Simulation summary

| Compound | Symmetry | System | Method | Cubic forces at classical thermal displacements percent of harmonic | Four phonon percent of heat carrying phonons scattering | Tunnelling percent of conductivity |
|---|---|---|---|---|---|---|
| KF (potassium fluoride) | #225 | at T = 300 K | r2SCAN | 29 | 26 | 2 |